With r²SCAN, we obtain for He$_{i}$ in cubic NTi in No. 225 (He at its preferred site, with 4 N and 4 Ti in its coordination shell) a closest He-N contact of 1.94 Å, a closest He-Ti contact of 1.96 Å and a d(He–nearest ideal N site) of 1.84 Å.